Simulation summary

Within r²SCAN, Li2SnPbBr6 [Pm] is found to have a ρ of 4.199 g/cm^3, an average nearest-neighbor distance ⟨d_NN⟩ of 2.697 angstrom, an a-axis length of 7.196 angstrom, a b of 4.400 angstrom, a cell parameter along the c axis of 10.23 angstrom and a β (conventional cell) of 90.22 degrees.
Within GGA-PBEsol, MoIrCuAl3 [P2/m] is found to have a ρ of 7.090 g/cm^3, an average nearest-neighbor distance ⟨d_NN⟩ of 2.595 angstrom, an a-axis length of 5.223 angstrom, a b of 4.259 angstrom, a cell parameter along the c axis of 5.227 angstrom and a β (conventional cell) of 119.4 degrees.
ordered In0.5Ga0.5Se [Cc] was studied in r²SCAN, where its ρ equals 5.174 g/cm^3, its average nearest-neighbor distance ⟨d_NN⟩ equals 2.533 angstrom, its a-axis length equals 9.708 angstrom, its b equals 9.304 angstrom, its cell parameter along the c axis equals 6.459 angstrom and its β (conventional cell) equals 131.1 degrees.
Au2InSi3 [P-4m2] was studied in r²SCAN, where its ρ equals 8.396 g/cm^3, its average nearest-neighbor distance ⟨d_NN⟩ equals 2.641 angstrom, its a-axis length equals 4.384 angstrom, its cell parameter along the c axis equals 6.102 angstrom and its mean first-shell distance at the Si site equals 2.788 angstrom.
In3Al2SbSe6 [C2/m] was studied in r²SCAN, where its ρ equals 5.474 g/cm^3, its average nearest-neighbor distance ⟨d_NN⟩ equals 2.760 angstrom, its a-axis length equals 6.773 angstrom, its b equals 11.63 angstrom, its cell parameter along the c axis equals 7.968 angstrom and its β (conventional cell) equals 106.1 degrees.
Within r²SCAN, W3TiV2C6 [P3m1] is found to have a ρ of 10.84 g/cm^3, an average nearest-neighbor distance ⟨d_NN⟩ of 2.135 angstrom, an a-axis length of 3.031 angstrom, a cell parameter along the c axis of 14.89 angstrom and an average of the 6 shortest interatomic distances from the W site of 2.166 angstrom.
ZrAuZn [I4mm] was studied in GGA-PBEsol, where its ρ equals 11.29 g/cm^3, its average nearest-neighbor distance ⟨d_NN⟩ equals 2.747 angstrom, its a-axis length equals 3.165 angstrom, its cell parameter along the c axis equals 10.39 angstrom and its average of the 10 shortest interatomic distances from the Zn site equals 2.858 angstrom.
Within GGA-PBEsol, Ga2AlN2As [Imm2] is found to have a ρ of 5.240 g/cm^3, an average nearest-neighbor distance ⟨d_NN⟩ of 2.009 angstrom, an a-axis length of 3.422 angstrom, a b of 10.28 angstrom, a cell parameter along the c axis of 4.851 angstrom and an average of the 4 shortest interatomic distances from the N site of 1.985 angstrom.
Within r²SCAN, Ba3MgO4 [P63/mmc] is found to have a ρ of 5.576 g/cm^3, an average nearest-neighbor distance ⟨d_NN⟩ of 2.653 angstrom, an a-axis length of 7.334 angstrom, a cell parameter along the c axis of 6.397 angstrom, an average distance between Ba and its 6 nearest neighbours of 2.653 angstrom and an average distance between Mg and its 6 nearest neighbours of 2.653 angstrom.
Within r²SCAN+D3(BJ), HfSeS [P-3m1] (superlattice with 4/4 periodicity) is found to have a ρ of 6.786 g/cm^3, an average nearest-neighbor distance ⟨d_NN⟩ of 2.588 angstrom, an a-axis length of 3.683 angstrom, a cell parameter along the c axis of 24.13 angstrom, an average distance between S and its 3 nearest neighbours of 2.542 angstrom and an average distance between Se and its 3 nearest neighbours of 2.655 angstrom.
Tl2PdO2 [Cmc21] was studied in r²SCAN, where its ρ equals 9.090 g/cm^3, its average nearest-neighbor distance ⟨d_NN⟩ equals 2.189 angstrom, its a-axis length equals 3.142 angstrom, its b equals 10.48 angstrom and its mean first-shell distance at the Tl site equals 2.623 angstrom.
ordered Zn0.75Cd0.25O [P-43m] was studied in r²SCAN, where its ρ equals 5.987 g/cm^3, its average nearest-neighbor distance ⟨d_NN⟩ equals 2.012 angstrom, its a-axis length equals 4.693 angstrom, its average distance between Zn and its 4 nearest neighbours equals 1.988 angstrom and its average distance between Cd and its 4 nearest neighbours equals 2.177 angstrom.
TiMoHfC3 [P3m1] was studied in r²SCAN, where its ρ equals 7.249 g/cm^3, its average nearest-neighbor distance ⟨d_NN⟩ equals 2.056 angstrom, its a-axis length equals 3.484 angstrom and its average of the 4 shortest interatomic distances from the Hf site equals 2.160 angstrom.
Within rVV10, Sn2NbTe6 [C2/m] is found to have a ρ of 6.314 g/cm^3, an average nearest-neighbor distance ⟨d_NN⟩ of 2.917 angstrom, an a-axis length of 14.78 angstrom, a b of 4.019 angstrom, a cell parameter along the c axis of 9.778 angstrom and a β (conventional cell) of 97.14 degrees.
rock-salt InN [Fm-3m] (-1.6% biaxial strain in the (110) plane) was studied in HSE, where its ρ equals 8.763 g/cm^3, its average nearest-neighbor distance ⟨d_NN⟩ equals 2.282 angstrom, its shortest In–neighbor distance in the first coordination shell equals 2.282 angstrom, its longest In–X distance (X = first-shell neighbor) equals 2.313 angstrom and its out-of-plane strain normal to (110) equals 1.043 %. In experiments on unstrained InN (wurtzite, P63mc), the density is 6.916 g/cm³ (X-ray density).
Within r²SCAN, SrNiSi [P4/nmm] is found to have a ρ of 4.107 g/cm^3, an average nearest-neighbor distance ⟨d_NN⟩ of 2.588 angstrom, an a-axis length of 3.988 angstrom, a cell parameter along the c axis of 8.869 angstrom and an average of the 4 shortest interatomic distances from the Ni site of 2.277 angstrom.